* In2Al2AsSb3 in Cm: DFT-r2SCAN a-axis length 7.646 Å, cell length b 4.415 Å, c-axis lattice parameter 29.06 Å
* monoclinic PtAgO₂ (110) surface in C2/m, 8.8-Å-thick slab: HISS electron affinity (EA) 5.9 eV
* cubic Ra₂LaOsO₆ in Fm3̄m: r2SCAN+D3(BJ) (remark: not the ground state) highest spin magnetic moment among all atomic sites 1.622 Bohr magnetons
* tetragonal Mg₂In₉Sn in P4/mmm, neutral In vacancy defect (site 2 of 4), vs. pure elements, 24 atoms/cell: DFT-PBEsol formation energy 0.5 eV
* tetragonal Sc₅RhPd₄ in P4/mmm, neutral Pd vacancy defect (8-fold site), vs. pure elements, 40 atoms/cell: DFT-PBEsol (remark: doubtful: a label or description may not fit the structure that was computed) formation energy 2.2 eV
* monoclinic La₆Co₂N (110) surface in C2/m, 3.7-Å-thick slab: PBEsol+DMFT long-time d-shell moment in the paramagnet (maximum over sites) 0.053 Bohr magnetons, largest instantaneous d-shell magnetic moment 1.405 Bohr magnetons, quasiparticle mass enhancement factor m*/mb 1.024
* Li4Mn2Br7Cl in P1, close pair: DFT-HSE06 closest separation of the Cl atom pair 3.611 Å
* ScAgZn2 in Fm-3m, neutral Sc vacancy, 32-atom cell: DFT-r2SCAN DOS near EF (about ±0.4 eV) 0.416 states/eV per atom
* cubic PtBiS (001) surface in P2₁3, 12.6-Å-thick slab: DFT-HSE06 (remark: doubtful: it includes the strain energy of another functional's geometry) surface energy per unit area 0.3 J m-2
* orthorhombic Cu₄Cd₂TiSnSe₄Te₄ in Amm2: DFT-PBEsol enthalpy of mixing ΔH_mix from the Fmm2 end members Cu₂CdSnSe₂Te₂ and Cu₂CdTiSe₂Te₂ 2.609 meV atom⁻¹
* Cs2TeCl4Br2 in I4/mmm, (100) surface, 3.8 Å film: DFT-r2SCAN electron affinity (EA) 3.5 eV
* tetragonal ordered Cd₀.₆Zn₀.₄Te (100) surface in I4̄m2, 4.5-Å-thick slab: DFT-PBEsol electron affinity (EA) 3.3 eV
* monoclinic Co₁₀CuNi in Cm: OFR2 net magnetic moment μ 1.4 μB per atom
* orthorhombic TaCo₂B₄ in Immm: DFT-PBEsol (remark: without LO-TO splitting) ω_max(Γ) 823 cm-1
* monoclinic Na₂In₂GeSe₆ in Cc, neutral Se vacancy defect (site 5 of 6), vs. pure elements, 44 atoms/cell: SevenNet-0 (machine-learned potential) formation energy 1.9 eV
* tetragonal Li₂BaGeO₄ (100) surface in I4̄2m, 13.4-Å-thick slab: r2SCAN+D3(BJ)-ATM ionisation energy 6.1 eV